DFT results

rev-vdW-DF2//r²SCAN+rVV10 predicts that the reaction MoF6 → MoF4* + F* + F* at a full inhibitor layer of (dimethylamino)trimethylsilane (bound by SiMe3(NMe2) → SiC5H14N* + ½ H2; 2.0 per nm²), less one molecule per cell, on bare (110) face of molybdenum (1.54 nm² surface unit cell) (remark: not checked against measurements; other bonds change too) has a reaction energy (from the separated reactants to the adsorbed products) of -5.21 eV.
transition-state theory on ωB97M-V//r²SCAN+rVV10 predicts that the reaction O-H* + Ru(EtCp)2 → O-Ru(EtCp)* + EtCpH (Ru(EtCp)2 = bis(ethylcyclopentadienyl)ruthenium) at a full inhibitor layer of 1,2,4-triazole (bound by triazole + OH* → C2H2N3* + H2O; 3.4 per nm²), less one molecule per cell, on OH-terminated amorphous SiO<sub>2</sub> (4.1 OH nm⁻²) (1.45 nm² supercell, gas pressure 10 Pa) (remark: not checked against measurements; one patch of a glass that a learned potential made; the slab has a lower form; with estimated vibrations) has a log10 of the rate constant of desorption of the gaseous product in s⁻¹ (250 °C) of 9.5.